1. TaO(AsO4) [Pnma], neutral O vacancy: DFT (r2SCAN) change in net spin moment caused by a single vacancy 0.00 μB